Simulation summary

MgZnO2 (space group P3m1) was studied in GGA-PBEsol (remark: doubtful: it includes the strain energy of another functional's geometry), where its relative energy vs. the Cm polymorph equals -0.28 meV/atom.

ZrHfS4 (space group Pmmn, #59) was studied in GLLB-SC, where its calculated direct band gap equals 1.761 eV.